Simulation summary

When a Ga atom (bonded to 4 O at 1.81 to 1.89 Å) in amorphous InGaZnO4 with a low mass density of 5.53 g cm⁻³ (defect-free, quenched sample 5) is calculated with LAK on r2SCAN geometries (remark: such values missed their lab check; a learned potential made the glass), the C_Q(⁷¹Ga) is -15.3 MHz.
When a Ga atom (bonded to 4 O; 3.73 Å from the defect) at interstitial H (charge -1; as a hydroxyl; nearest metals Ga at 2.4 Å, In at 2.7 Å, In at 2.8 Å, Ga at 3.1 Å and Zn at 3.4 Å) in amorphous multicomponent oxide with In, Ga and Zn cations in a mole ratio of 1:3:2 is calculated with HSE06 on r2SCAN geometries (remark: such values missed their lab check; a learned potential made the glass; metals trap two of the electrons, and in HSE06 such forms are almost never as stable as charge +1), the C_Q(⁷¹Ga) is 12.6 MHz.
We ran r2SCAN on a Ga atom (bonded to 4 O; 3.90 Å from the defect) at interstitial H (charge -1; as H on metal; nearest metals Zn at 1.6 Å, Zn at 1.7 Å, In at 2.6 Å, Ga at 2.9 Å and Zn at 3.2 Å) in amorphous multicomponent oxide with In, Ga and Zn cations in a mole ratio of 2:1:1 (remark: such values missed their lab check; a learned potential made the glass; usually not the lowest form at this charge; includes a lasting rearrangement of the glass) and found that its C_Q(⁷¹Ga) is -8.6 MHz and its ηQ is 0.69.
We ran HSE06 on r2SCAN geometries on a Ga atom (bonded to 4 O; to 5 O without the defect; 3.30 Å from the defect) at interstitial H (charge -1; as a hydroxyl; nearest metals Ga at 2.5 Å, In at 2.7 Å, Ga at 2.8 Å, In at 3.1 Å and Ga at 3.3 Å) in amorphous In-Ga-O with In:Ga = 1:1 (remark: such values missed their lab check; a learned potential made the glass; it may ionize in a larger cell; metals trap two of the electrons, and in HSE06 such forms are almost never as stable as charge +1; includes a lasting rearrangement of the glass) and found that its C_Q(⁷¹Ga) is -16.6 MHz.
When a Ga atom (bonded to 5 O at 1.86 to 2.06 Å) (the 2nd highest in coupling of 3 such) in amorphous multicomponent oxide with In, Ga and Zn cations in a mole ratio of 2:2:1 (defect-free, quenched sample 5) is calculated with LAK on r2SCAN geometries (remark: such values missed their lab check; a learned potential made the glass), the C_Q(⁷¹Ga) is -12.4 MHz.
When a Ga atom (bonded to 4 O; 3.39 Å from the defect) at an O vacancy (charge +2; the missing O was bonded to 1 In, 1 Ga and 1 Zn; nearest metals Zn at 2.3 Å, Ga at 2.7 Å, In at 3.0 Å, In at 3.1 Å and Ga at 3.4 Å) in amorphous multicomponent oxide with In, Ga and Zn cations in a mole ratio of 2:1:2 is calculated with LAK on r2SCAN geometries (remark: such values missed their lab check; a learned potential made the glass), the C_Q(⁷¹Ga) is 18.4 MHz.
When a Ga atom (with a share of the trapped electrons; neighbours O at 1.87, 1.88 and 1.93 Å; nearest metal In at 2.56 Å; 4.06 Å from the defect) at interstitial H (charge -1; as a hydroxyl; nearest metals Zn at 2.3 Å, Ga at 2.4 Å, Zn at 2.9 Å, In at 2.9 Å and Ga at 3.0 Å) in amorphous In-Ga-Zn oxide (In:Ga:Zn = 1:2:1) is calculated with HSE06 on r2SCAN geometries (remark: such values missed their lab check; a learned potential made the glass; metals trap two of the electrons, and in HSE06 such forms are almost never as stable as charge +1; includes a lasting rearrangement of the glass), the C_Q(⁷¹Ga) is -18.8 MHz and the ηQ is 0.88.
When a Ga atom (bonded to 4 O; to 5 O without the defect; 2.23 Å from the defect) at interstitial H (charge +1; as a hydroxyl; nearest metals Ga at 2.2 Å, Ga at 2.3 Å, Ga at 2.6 Å, Ga at 2.9 Å and Ga at 2.9 Å) in am-Ga2O3 is calculated with HSE06 on r2SCAN geometries (remark: such values missed their lab check; a learned potential made the glass; includes a lasting rearrangement of the glass), the C_Q(⁷¹Ga) is -20.7 MHz.
When a Ga atom (bonded to 4 O; 3.73 Å from the defect) at interstitial H (charge -1; as a hydroxyl; nearest metals Ga at 2.4 Å, In at 2.6 Å, Ga at 2.6 Å, In at 3.0 Å and Zn at 3.1 Å) in amorphous multicomponent oxide with In, Ga and Zn cations in a mole ratio of 2:3:1 is calculated with LAK on r2SCAN geometries (remark: such values missed their lab check; a learned potential made the glass; metals trap two of the electrons, and in HSE06 such forms are almost never as stable as charge +1), the C_Q(⁷¹Ga) is -15.0 MHz.
We ran r2SCAN on a Ga atom (bonded to 5 O; 2.74 Å from the defect) at interstitial H (charge -1; as a hydroxyl; nearest metals Zn at 2.3 Å, In at 2.6 Å, Ga at 2.7 Å, In at 2.8 Å and Ga at 2.8 Å) in amorphous multicomponent oxide with In, Ga and Zn cations in a mole ratio of 1:1:4 (remark: such values missed their lab check; a learned potential made the glass; it may ionize in a larger cell; metals trap two of the electrons, and in HSE06 such forms are almost never as stable as charge +1) and found that its C_Q(⁷¹Ga) is 21.4 MHz and its ηQ is 0.36.
We ran r2SCAN on a Ga atom (bonded to 5 O at 1.89 to 2.14 Å) in amorphous In-Ga-O with In:Ga = 1:5 (defect-free, quenched sample 2) (remark: such values missed their lab check; a learned potential made the glass) and found that its C_Q(⁷¹Ga) is -20.4 MHz and its ηQ is 0.42.
We ran HSE06 on r2SCAN geometries on a Ga atom (with a share of the trapped electrons; neighbours O at 1.89, 1.95, 2.00 and 2.02 Å; nearest metal Ga at 2.57 Å; 1.74 Å from the defect) at an O vacancy (charge 0; the missing O was bonded to 3 Ga; nearest metals Ga at 1.6 Å, Ga at 1.7 Å, Ga at 2.4 Å, Ga at 2.8 Å and Zn at 3.1 Å) in amorphous Ga-Zn-O with Ga:Zn = 2:1 (remark: such values missed their lab check; a learned potential made the glass; includes a lasting rearrangement of the glass) and found that its C_Q(⁷¹Ga) is 19.0 MHz and its ηQ is 0.25.
We ran LAK on r2SCAN geometries on a Ga atom (bonded to 5 O at 1.90 to 2.00 Å) in amorphous In-Ga-Zn oxide (In:Ga:Zn = 4:1:1) (defect-free, quenched sample 3) (remark: such values missed their lab check; a learned potential made the glass) and found that its C_Q(⁷¹Ga) is 11.3 MHz.
We ran r2SCAN on a Ga atom (bonded to 4 O; 3.15 Å from the defect) at an O vacancy (charge +2; the missing O was bonded to 1 Ga and 3 Zn; nearest metals Zn at 2.0 Å, Zn at 2.3 Å, Zn at 2.5 Å, Ga at 3.2 Å and Ga at 3.2 Å) in amorphous Ga-Zn-O with Ga:Zn = 1:1 (remark: such values missed their lab check; a learned potential made the glass; includes a lasting rearrangement of the glass; the sign means little, as η is near 1) and found that its C_Q(⁷¹Ga) is 17.5 MHz and its ηQ is 0.93.
When a Ga atom (bonded to 5 O; 2.44 Å from the defect) at interstitial H (charge -1; as a hydroxyl; nearest metals Ga at 2.4 Å, In at 2.6 Å, Zn at 2.7 Å, In at 2.7 Å and In at 2.9 Å) in amorphous multicomponent oxide with In, Ga and Zn cations in a mole ratio of 3:1:2 is calculated with LAK on r2SCAN geometries (remark: such values missed their lab check; a learned potential made the glass; metals trap two of the electrons, and in HSE06 such forms are almost never as stable as charge +1; includes a lasting rearrangement of the glass), the C_Q(⁷¹Ga) is -32.1 MHz.
When a Ga atom (bonded to 4 O; 3.74 Å from the defect) at an O vacancy (charge 0; the missing O was bonded to 2 In and 2 Zn; nearest metals Zn at 1.7 Å, In at 2.2 Å, In at 2.6 Å, Zn at 3.0 Å and Ga at 3.1 Å) in amorphous multicomponent oxide with In, Ga and Zn cations in a mole ratio of 1:1:2 is calculated with LAK on r2SCAN geometries (remark: such values missed their lab check; a learned potential made the glass), the C_Q(⁷¹Ga) is 21.7 MHz.
We ran HSE06 on r2SCAN geometries on a Ga atom (bonded to 5 O; to 4 O without the defect; 2.61 Å from the defect) at interstitial H (charge +1; as a hydroxyl; nearest metals Ga at 2.5 Å, Ga at 2.6 Å, In at 2.7 Å, In at 2.8 Å and In at 2.9 Å) in amorphous In-Ga-O with In:Ga = 2:1 (remark: such values missed their lab check; a learned potential made the glass) and found that its C_Q(⁷¹Ga) is 18.4 MHz.
We ran LAK on r2SCAN geometries on a Ga atom (bonded to 4 O at 1.82 to 1.88 Å) in amorphous multicomponent oxide with In, Ga and Zn cations in a mole ratio of 5:1:6 (defect-free, quenched sample 4) (remark: such values missed their lab check; a learned potential made the glass) and found that its C_Q(⁷¹Ga) is 25.5 MHz.
We ran LAK on r2SCAN geometries on a Ga atom (bonded to 5 O; 3.36 Å from the defect) at an O vacancy holding one H (charge -1; as H on metal; the missing O was bonded to 3 In and 1 Zn; nearest metals In at 2.2 Å, In at 2.2 Å, Zn at 2.3 Å, In at 2.3 Å and Ga at 3.2 Å) in amorphous In-Ga-Zn oxide (In:Ga:Zn = 4:2:3) (remark: such values missed their lab check; a learned potential made the glass; it may ionize in a larger cell; metals trap two of the electrons, and in HSE06 such forms are almost never as stable as charge +1) and found that its C_Q(⁷¹Ga) is 11.2 MHz.
When a Ga atom (bonded to 5 O; 3.96 Å from the defect) at an O vacancy (charge +2; the missing O was bonded to 3 In; nearest metals In at 1.9 Å, In at 2.2 Å, In at 2.6 Å, In at 3.5 Å and In at 3.7 Å) in amorphous multicomponent oxide with In, Ga and Zn cations in a mole ratio of 10:1:1 is calculated with HSE06 on r2SCAN geometries (remark: such values missed their lab check; a learned potential made the glass; the structure isn't a minimum in HSE06; includes a lasting rearrangement of the glass), the C_Q(⁷¹Ga) is 12.0 MHz.